rev-vdW-DF2 predicts that *CH$_{2}$C → *CHC + *H on the Al/Ir-terminated IrAl(110) facet has a C-H separation at the saddle point for the dissociating bond of 1.39 Å, a ν‡ (magnitude of the imaginary frequency, fixed slab) of 734 cm-1, a Bader charge on the adsorbate in the transition state (net) of -0.66 e and a zero-point energy contribution to the forward activation barrier of -0.16 eV.
rev-vdW-DF2 predicts that CH$_{3}$NC(CH$_{2}$)NCH$_{3}$* -> CH$_{3}$NC(CH$_{2}$)NCH$_{2}$* + H* on RhSi(011) with the MnP structure, Si-terminated, in the b < a < c setting has a C-H separation at the saddle point for the dissociating bond of 1.74 Å, a ν‡ (magnitude of the imaginary frequency, fixed slab) of 394 cm-1, a Bader charge on the adsorbate in the transition state (net) of -1.13 e and a zero-point energy contribution to the forward activation barrier of -0.17 eV.
rev-vdW-DF2 predicts that the reaction CH3* → CH2* + H* on Al/Rh-terminated RhAl(110) has a C-H separation at the saddle point for the dissociating bond of 1.73 Å, a ν‡ (magnitude of the imaginary frequency, fixed slab) of 722 cm-1, a Bader charge on the adsorbate in the transition state (net) of -0.52 e and a zero-point energy contribution to the forward activation barrier of -0.12 eV.
rev-vdW-DF2 gives *CH$_{3}$CH(CH$_{3}$)NC(CH$_{3}$)O + *O → *CH$_{3}$CH(CH$_{2}$)NC(CH$_{3}$)O + *OH on Co(0001) a C-H separation at the saddle point for the dissociating bond of 1.52 Å, a hydrogen-oxygen distance in the activated complex (bond being formed) of 1.16 Å, a ν‡ (magnitude of the imaginary frequency, fixed slab) of 1216 cm-1, a Bader charge on the adsorbate in the transition state (net) of -1.50 e and a zero-point energy contribution to the forward activation barrier of -0.18 eV.
rev-vdW-DF2 predicts that the reaction Ru(dmbd)(CO)3* → Ru(CH3C(CH2)C(CH2)CH2)(CO)3* + H* on Ru/Si-terminated CsCl-type RuSi(110) (dmbd: 2,3-dimethylbutadiene) has a C-H separation at the saddle point for the dissociating bond of 1.68 Å, a ν‡ (magnitude of the imaginary frequency, fixed slab) of 732 cm-1, a Bader charge on the adsorbate in the transition state (net) of -0.14 e and a zero-point energy contribution to the forward activation barrier of -0.11 eV.
rev-vdW-DF2 gives *CH$_{3}$CHC(O)CHCHCHCH + *O → *CH$_{2}$CHC(O)CHCHCHCH + *OH on Ni(111) a C-H separation at the saddle point for the dissociating bond of 1.44 Å, a hydrogen-oxygen distance in the activated complex (bond being formed) of 1.16 Å, a ν‡ (magnitude of the imaginary frequency, fixed slab) of 1142 cm-1, a Bader charge on the adsorbate in the transition state (net) of -1.60 e and a zero-point energy contribution to the forward activation barrier of -0.16 eV.
rev-vdW-DF2 predicts that the surface reaction CCHCHC_ads → CCHCC_ads + H_ads on single-crystal W(110) has a C-H separation at the saddle point for the dissociating bond of 1.41 Å, a ν‡ (magnitude of the imaginary frequency, fixed slab) of 696 cm-1, a Bader charge on the adsorbate in the transition state (net) of -2.17 e and a zero-point energy contribution to the forward activation barrier of -0.14 eV.
rev-vdW-DF2 predicts that the reaction Ir(EtCp)(chd)* → Ir(cyclo[C(CHCH3)CHCHCHCH])(chd)* + H* on Ir(211) precovered with 7.7 O per nm² (1.82 nm² cell, chd: 1,3-cyclohexadiene) (remark: DFT didn't follow the whole path) has a C-H separation at the saddle point for the dissociating bond of 1.24 Å, a ν‡ (magnitude of the imaginary frequency, fixed slab) of 69 cm-1, a Bader charge on the adsorbate in the transition state (net) of 0.36 e and a zero-point energy contribution to the forward activation barrier of -0.11 eV.
rev-vdW-DF2 gives the reaction CH3N(CH3)CH2CH2NCH3* → CH3N(CH3)CH2CH2NCH2* + H* on Si-terminated CoSi2(111) a C-H separation at the saddle point for the dissociating bond of 1.75 Å, a ν‡ (magnitude of the imaginary frequency, fixed slab) of 665 cm-1, a Bader charge on the adsorbate in the transition state (net) of -0.63 e and a zero-point energy contribution to the forward activation barrier of -0.21 eV.
rev-vdW-DF2 predicts that the reaction Ru(C2H5)Cp(CO)2* → Ru(C2H4)Cp(CO)2* + H* on Ru(0001) precovered with 10.1 O per nm² (1.59 nm² cell) has a C-H separation at the saddle point for the dissociating bond of 1.59 Å, a ν‡ (magnitude of the imaginary frequency, fixed slab) of 493 cm-1, a Bader charge on the adsorbate in the transition state (net) of 0.68 e and a zero-point energy contribution to the forward activation barrier of -0.11 eV.
rev-vdW-DF2 predicts that the reaction (Cp)* → cyclo[CCHCHCHCH]* + H* on Co/Si-terminated CoSi(100) (remark: the barrier may be too low, as DFT didn't follow the whole path) has a C-H separation at the saddle point for the dissociating bond of 1.81 Å, a ν‡ (magnitude of the imaginary frequency, fixed slab) of 505 cm-1, a Bader charge on the adsorbate in the transition state (net) of -1.02 e and a zero-point energy contribution to the forward activation barrier of -0.19 eV.
rev-vdW-DF2 predicts that the reaction CH2NC(CH3)NCH2* → CH2NC(CH3)NCH* + H* on Ni-terminated δ-Ni2Si(100) (axes b < a < c) has a C-H separation at the saddle point for the dissociating bond of 1.82 Å, a ν‡ (magnitude of the imaginary frequency, fixed slab) of 520 cm-1, a Bader charge on the adsorbate in the transition state (net) of -0.98 e and a zero-point energy contribution to the forward activation barrier of -0.16 eV.
rev-vdW-DF2 gives the reaction CH$_{3}$CCH(a) → CH$_{3}$CC(a) + H(a) on PtSi(011), Si termination, b < a < c axis convention a C-H separation at the saddle point for the dissociating bond of 1.40 Å, a ν‡ (magnitude of the imaginary frequency, fixed slab) of 1020 cm-1, a Bader charge on the adsorbate in the transition state (net) of -0.60 e and a zero-point energy contribution to the forward activation barrier of -0.20 eV.
rev-vdW-DF2 predicts that the surface reaction CH$_{3}$CH(CH$_{3}$)OH_ads → CH$_{3}$C(CH$_{3}$)OH_ads + H_ads on single-crystal Mo(110) has a C-H separation at the saddle point for the dissociating bond of 1.51 Å, a ν‡ (magnitude of the imaginary frequency, fixed slab) of 1051 cm-1, a Bader charge on the adsorbate in the transition state (net) of -0.36 e and a zero-point energy contribution to the forward activation barrier of -0.19 eV.
rev-vdW-DF2 gives *CH$_{3}$CHCH$_{2}$ → *CH$_{2}$CHCH$_{2}$ + *H on the Al/Ni-terminated NiAl(110) facet a C-H separation at the saddle point for the dissociating bond of 1.64 Å, a ν‡ (magnitude of the imaginary frequency, fixed slab) of 680 cm-1, a Bader charge on the adsorbate in the transition state (net) of -0.42 e and a zero-point energy contribution to the forward activation barrier of -0.20 eV.
rev-vdW-DF2 predicts that *CH$_{2}$CH + *O → *CH$_{2}$C + *OH on Rh(111) has a C-H separation at the saddle point for the dissociating bond of 1.40 Å, a hydrogen-oxygen distance in the activated complex (bond being formed) of 1.33 Å, a ν‡ (magnitude of the imaginary frequency, fixed slab) of 1617 cm-1, a Bader charge on the adsorbate in the transition state (net) of -0.85 e and a zero-point energy contribution to the forward activation barrier of -0.14 eV.